Computed values

TaRh6Pt5 (space group Cmmm, no. 65) / DFT (r2SCAN) / density of states within about 0.4 eV of the Fermi energy: 1.101 states/eV per atom
TiGaAl (space group I4_1/amd, no. 141), Zr substitutional on Ti (Zr_{Ti}), 1 out of 8 / DFT (PBEsol) / density of states within about 0.4 eV of the Fermi energy: 0.435 states/eV per atom